Task: estimate the r²SCAN result for VMoN (P4/nmm, #129) (keeping the TaMoN lattice).
Answer: mean nearest-neighbor separation 2.116 Å and mean V-site bond distance (CN = 5) 2.183 Å

Task: estimate the GGA-PBEsol result for Ca2Ir2AlSi (P4mm, #99).
Answer: elastic constant C33 81.26 GPa, elastic constant C44 36.86 GPa, polarization-averaged intraband plasma energy 3.249 eV, in-plane Drude plasma frequency 3.280 eV, intraband plasma energy for polarisation parallel to the c axis 3.186 eV and mean ρ0 × λ over crystal directions 20.05 10⁻¹⁶ Ω m²